At the PBEsol ΔSCF on r2SCAN+rVV10 geometries level, a surface W atom (bonded to 10 W, and to Cl of the adsorbate; level with the adsorbate-free surface's top heavy atom; one of 3 alike) beside the adsorbed product of the step AlCl3 → AlCl2* + Cl* on clean W(110) (adsorbed at an areal density of 0.88/nm²) (remark: its lab check passed, but had no case like this; the product may have lower forms) shows a core-level W 4f7/2 binding energy (from the Fermi level, calibrated to one measured line) of 31.25 eV and a core-level W 4f7/2 binding-energy shift (relative to the substrate's own line) of -0.14 eV.